First-principles data

At the r²SCAN+D3(BJ) level, C10H8BF2N2 (#2) shows a cell volume per atom of 9.5 Å³/atom.